Crystal, Space group, Functional, Remark, Result
ThB2C2, P4/mbm, r²SCAN, -, G-modulus 146 GPa; elastic modulus 353 GPa
(001)-oriented Pb15Zr16TeO48 surface, Cm, r²SCAN, perhaps lowered by a distortion, surface energy γ 0.84 J/m²